[r²SCAN] hexagonal B1 Be1 Ta1 (#194): crystal density = 11.26 g cm⁻³, atomisation energy per atom = 6.69 eV per atom, D(E_F) = 0.08 per eV per atom